Computed values

[HSE06] La2Ni (No. 12) (remark: doubtful: it includes the strain energy of another functional's geometry): formation energy = -0.2 eV/atom
[PBEsol] B2 ruthenium monosilicide, Rh incorporated on the Si sublattice, 1 in 16: density of states within about 0.4 eV of the Fermi level = 0.255 states/eV per atom
[PBEsol] Ag7Sn (No. 225), neutral Sn-site vacancy, 32-atom cell: density of states within about 0.4 eV of the Fermi level = 0.297 states/eV per atom
[SOGGA] PdAu8Zn6 (R-3) (remark: doubtful: it includes the strain energy of another functional's geometry): formation energy = -0.1 eV/atom
[r2SCAN] delafossite PtCoO2, W incorporated on the Pt sublattice, 1 in 7: substitution energy = 0.2 eV
[PBEsol] Pt2CuZn(11-20) surface (No. 166), 6.9 Å film: work function = 4.8 eV
[HSE06] YScTe3 (P21/m), (010) surface, 8.4 Å film: mean distance to the nearest neighbour = 2.852 Å, distance between the film's outermost nuclei = 7.329 Å, shortest distance between two atoms = 2.760 Å
[HSE06] Sc2IrInO8 (No. 65), neutral Ir on the Sc site, 24-atom cell: density of states within about 0.4 eV of the Fermi level = 0.227 states/eV per atom
[r2SCAN+rVV10] InSiTe3 (No. 162), Cd incorporated on the Si sublattice, 1 in 6 (remark: doubtful): substitution energy = 1.4 eV
[PBEsol] NiCu2Al2, thin (010)-oriented layer, about 7 Å thick ({001} on the underlying tetragonal axes), with Sn for the outermost Al: work function = 4.4 eV
[GAM] TiW2CrN2(110) surface (No. 99), 6.3 Å film: work function = 3.9 eV
[r2SCAN+rVV10] Mg6MnFeO8 (No. 123), S incorporated on the O sublattice (next to 6 Mg), 1 in 16: density of states within about 0.4 eV of the Fermi level = 0.054 states/eV per atom, spin polarisation near the Fermi level = 100 %, net spin moment of the cell = 2 μB, largest spin moment on one atom = 4.329 μB